At the TM level, Au substituting for Rh in La2Rh3Ni (R-3m) (1 in 12) shows a density of states within about 0.4 eV of the Fermi level of 0.664 states/eV per atom.
At the r2SCAN meta-GGA level, the (110) face of tetragonal ZrPd₂Ag (P4/mmm, #123) (film 7.3 angstroms in thickness) shows a density of states within about 0.2 eV of the Fermi level of 0.389 states/eV per atom.
At the r2SCAN meta-GGA level, neutral antisite Na on the Cr sublattice (Na_{Cr}) in monoclinic NaCrSi₂O₆ (C2/c, #15) (40 atoms per supercell) shows a mean outward shift of the defect site's first shell of neighbours of 0.211 Å and a largest shift of a host atom of 0.311 Å.
At the LDA+U level, cubic In₂MnZnF₆ (Fm-3m, #225) shows a largest spin moment on one atom of 4.664 μB.
According to SevenNet-0 (machine-learned potential), the (010) face of monoclinic LaNiO₃ (C2/c, #15) (film 5.4 angstroms in thickness) (remark: doubtful) has a surface energy of 0.83 J/m².
At the HSE06 hybrid DFT level, a neutral Hg vacancy (next to 1 S and 3 Te) in Hg2Zn4STe5 (Cm) (36-atom cell) shows a calculated widest gap near the Fermi level of 1.076 eV and a calculated gap between filled and empty levels of 0.000 eV.
At the r²SCAN+SOC level, a Ti dopant on a Hf site (Ti_{Hf}) in trigonal HfTaN₂ (P-3m1, #164) (1/9 substitution) shows a density of states within about 0.4 eV of the Fermi level of 0.428 states/eV per atom.
According to r2SCAN meta-GGA, tetragonal HfVTa₂Ge₂ (I4mm, #107) has a lattice constant a of 3.813 Å, a lattice constant c of 14.25 Å, a density of 11.81 g/cm³, a mean distance to the nearest neighbour of 2.668 Å and a mean distance from V to its 5 nearest neighbours of 2.721 Å.